DFT results

Task: estimate the r2SCAN meta-GGA result for Sn-119 Mossbauer data on Ti<sub>3</sub>V<sub>3</sub>Sn<sub>2</sub> [R32].
Answer: isomer shift against CaSnO3 or SnO2 (Sn) 1.47 mm/s and field gradient's asymmetry (Sn) 0.00

Task: estimate the r2SCAN meta-GGA result for Sn-119 Mossbauer data on EuPtSn [Pnma].
Answer: isomer shift against CaSnO3 or SnO2 (Sn) 1.77 mm/s, quadrupole splitting (Sn) -0.80 mm/s, field gradient Vzz (Sn) 9.34 ×10²¹ V/m² and field gradient's asymmetry (Sn) 0.42

Q: What does r2SCAN+rVV10 give for the 119Sn Mössbauer spectrum of SnSbSe4 [C2/m]?
A: The isomer shift against CaSnO3 or SnO2 (Sn) is 1.46 mm/s, the quadrupole splitting (Sn) is -0.02 mm/s, the field gradient Vzz (Sn) is 0.25 ×10²¹ V/m² and the field gradient's asymmetry (Sn) is 0.88.

Task: estimate the r2SCAN+rVV10 result for the 119Sn Mössbauer spectrum of Pb2SnS3 [Imm2].
Answer: isomer shift against CaSnO3 or SnO2 (Sn) 3.84 mm/s, quadrupole splitting (Sn) 0.07 mm/s, field gradient Vzz (Sn) -0.79 ×10²¹ V/m² and field gradient's asymmetry (Sn) 0.86

Task: estimate the r2SCAN+rVV10 result for Sn-119 Mossbauer data on AgScSnTe<sub>3</sub> [P2<sub>1</sub>/m].
Answer: isomer shift against CaSnO3 or SnO2 (Sn) 3.75 mm/s, quadrupole splitting (Sn) 0.50 mm/s, field gradient Vzz (Sn) -5.94 ×10²¹ V/m² and field gradient's asymmetry (Sn) 0.29

Q: What does r2SCAN meta-GGA give for the 119Sn Mössbauer spectrum of CdSnF6 [R-3]?
A: The isomer shift against CaSnO3 or SnO2 (Sn) is -0.32 mm/s, the quadrupole splitting (Sn) is 0.11 mm/s, the field gradient Vzz (Sn) is -1.27 ×10²¹ V/m² and the field gradient's asymmetry (Sn) is 0.00.

Task: estimate the r2SCAN+rVV10 result for the 119Sn Mössbauer spectrum of RbCaSnCl5 [C2/c].
Answer: isomer shift against CaSnO3 or SnO2 (Sn) 4.11 mm/s, quadrupole splitting (Sn) -0.52 mm/s, field gradient Vzz (Sn) 5.72 ×10²¹ V/m² and field gradient's asymmetry (Sn) 0.79

Task: estimate the r2SCAN meta-GGA result for Sn-119 Mossbauer data on Am<sub>2</sub>Sn<sub>2</sub>O<sub>7</sub> [Fd-3m].
Answer: isomer shift against CaSnO3 or SnO2 (Sn) 0.14 mm/s, quadrupole splitting (Sn) -0.63 mm/s, field gradient Vzz (Sn) 7.61 ×10²¹ V/m² and field gradient's asymmetry (Sn) 0.00

Q: What does r2SCAN meta-GGA give for Sn-119 Mossbauer data on La<sub>5</sub>RuSn<sub>3</sub> [P6<sub>3</sub>/mcm]?
A: The isomer shift against CaSnO3 or SnO2 (Sn) is 1.99 mm/s, the quadrupole splitting (Sn) is -1.31 mm/s, the field gradient Vzz (Sn) is 14.9 ×10²¹ V/m² and the field gradient's asymmetry (Sn) is 0.64.

Q: What does r2SCAN meta-GGA give for Sn-119 Mossbauer data on La<sub>2</sub>In<sub>5</sub>Sn [Pbam]?
A: The isomer shift against CaSnO3 or SnO2 (Sn) is 2.32 mm/s, the quadrupole splitting (Sn) is -1.81 mm/s, the field gradient Vzz (Sn) is 21.8 ×10²¹ V/m² and the field gradient's asymmetry (Sn) is 0.12.

Q: What does r2SCAN meta-GGA give for Sn-119 Mossbauer data on SrLa<sub>2</sub>SnO<sub>6</sub> [R3]?
A: The isomer shift against CaSnO3 or SnO2 (Sn) is 0.16 mm/s, the quadrupole splitting (Sn) is -0.10 mm/s, the field gradient Vzz (Sn) is 1.25 ×10²¹ V/m² and the field gradient's asymmetry (Sn) is 0.00.

Task: estimate the r2SCAN meta-GGA result for the 119Sn Mössbauer spectrum of PtSnS [P213].
Answer: isomer shift against CaSnO3 or SnO2 (Sn) 1.93 mm/s, quadrupole splitting (Sn) -1.89 mm/s, field gradient Vzz (Sn) 22.8 ×10²¹ V/m² and field gradient's asymmetry (Sn) 0.00

Q: What does r2SCAN+rVV10 give for Sn-119 Mossbauer data on Rb<sub>2</sub>ThSnTe<sub>4</sub> [P2/m]?
A: The isomer shift against CaSnO3 or SnO2 (Sn) is 3.73 mm/s, the quadrupole splitting (Sn) is -0.29 mm/s, the field gradient Vzz (Sn) is 3.48 ×10²¹ V/m² and the field gradient's asymmetry (Sn) is 0.01.

Task: estimate the r2SCAN meta-GGA result for the 119Sn Mössbauer spectrum of Y2Zn3Sn [Fmmm].
Answer: isomer shift against CaSnO3 or SnO2 (Sn) 1.71 mm/s, quadrupole splitting (Sn) -0.18 mm/s, field gradient Vzz (Sn) 2.14 ×10²¹ V/m² and field gradient's asymmetry (Sn) 0.23

Task: estimate the r2SCAN meta-GGA result for Sn-119 Mossbauer data on Ca<sub>2</sub>ZrSnO<sub>6</sub> [R3].
Answer: isomer shift against CaSnO3 or SnO2 (Sn) 0.07 mm/s, quadrupole splitting (Sn) -0.14 mm/s, field gradient Vzz (Sn) 1.65 ×10²¹ V/m² and field gradient's asymmetry (Sn) 0.00

Task: estimate the r2SCAN meta-GGA result for Sn-119 Mossbauer data on YCuSn [P6<sub>3</sub>mc].
Answer: isomer shift against CaSnO3 or SnO2 (Sn) 1.66 mm/s, quadrupole splitting (Sn) -0.63 mm/s, field gradient Vzz (Sn) 7.59 ×10²¹ V/m² and field gradient's asymmetry (Sn) 0.00